ZrAg₃F₇ in Cm
functional: r2SCAN+SOC
SOC-induced valence-band spin splitting: 43 meV
conduction-band spin splitting: 0.00 meV

K₆O₉S₂ in Fm3̄m
functional: r2SCAN+SOC
SOC-induced valence-band spin splitting: 0.00 meV
valence-band spin-splitting strength αv: 0.00 eV Å
conduction-band spin splitting: 0.00 meV
linear spin-splitting coefficient of the conduction band: 0.00 eV Å